Computed values

Q: What does r2SCAN ΔSCF give for a Zr atom (bonded to 6 O at 2.07 to 2.31 Å and 1 F at 2.16 Å; bonded to the added F; 2.8 Å into the orthorhombic Hf0.5Zr0.5O2 from the electrode's outer plane that the polarization points towards) at interstitial F (1.1 Å outside the electrode's outer plane that the polarization points towards) in a stack of orthorhombic Hf<sub>0.5</sub>Zr<sub>0.5</sub>O<sub>2</sub> slab between the (111) surfaces of two TiN electrodes (remark: atoms' shifts narrowly missed their lab check; one small model of the interface; the stack's own moments are left out; a final state screened by an electron from the metal, up to 1 eV under the poorly screened one; the oxide's binding energies are probably too high)?
A: The difference of the Zr 3d binding energy from that of gaseous ZrF4 (the solid's counted from the Fermi level, and the gas's from the vacuum level) is -9.20 eV.